First-principles data

ZrS2I2 [P-1], two-dimensional structure, 3L | r2SCAN+D3(BJ) | IP: 6.2 eV
PdCuGaO4 [Imma], v_Ga^× center, supercell of 28 atoms | r2SCAN+D3(BJ)-ATM | computed energy of the lowest unoccupied state relative to the highest occupied state: 0.000 eV
Hf2NiAsP [P63/mmc], (10-10) surface, 13.0 Å film | PBEsol | computed E_gap: 0.0 eV
SrCa3Pt8 [Cm], La_Ca center (next to 1 Ca, 12 Pt and 3 Sr), site fraction 1/9 | PET-OMat-S (machine-learned potential) | substitution energy: -0.5 eV
La4Cu8As5P [C2] | PET-OMat-S (machine-learned potential) | ΔEf: -0.6 eV/atom
(11-20) CsLuTe2 surface [P63/mmc], 11.0 Å thick film | PBEsol | conduction band minimum below the vacuum level: 2.7 eV
Zn4Si4Bi6SbP [P1] | SG4 | formation energy referenced to the C2 phases of Zn2Si2Bi3Sb and Zn2Si2Bi3P: 7.572 meV/atom
Sn2S3Se [C2/m], two-dimensional structure, 2L | r2SCAN | computed min. direct gap: 1.471 eV
La3Cu4AlIn3 [R3m] | PET-OMat-S (machine-learned potential) | polycrystalline shear wave velocity: 1.774 km s⁻¹ | Debye temperature from elastic wave velocities: 209.7 K
(111) Nb surface [Fd-3m], 11.0 Å thick film | HSE06 | average DOS within approximately ±0.2 eV of the Fermi level: 0.553 states/eV per atom
(100) In2Ga2S3Se3 surface [C2], 14.3 Å thick film | HSE06 | IP: 6.3 eV
HfRhGe [P-62m] | PET-OMat-S (machine-learned potential) | ΔEf: -0.9 eV/atom
Sc8Fe2InGa5 [I4/mmm] | LDA | average DOS within approximately ±0.4 eV of the Fermi level: 0.572 states/eV per atom
(110) Mg2La3In4 surface [C2/m], 9.0 Å thick film | v2-sregTM | average DOS within approximately ±0.2 eV of the Fermi level: 0.686 states/eV per atom
BaSr2Te2S [C2/c] | r2SCAN+D3(BJ)+SOC | orientationally averaged effective hole mass (harmonic average): 0.419 mₑ | formation energy referenced to the C2/c phases of BaSr2S3 and BaSr2Te3: 45.03 meV/atom
Zr4AuSnC2 [P-6m2] | PBEsol | average DOS within approximately ±0.4 eV of the Fermi level: 0.522 states/eV per atom